{"compound": "Ge6SSe3Te2", "space_group": "C2/m, No. 12", "system": "pressure: 1.5 GPa", "method": "GGA-PBEsol", "computed bandgap energy [eV]": 0.00}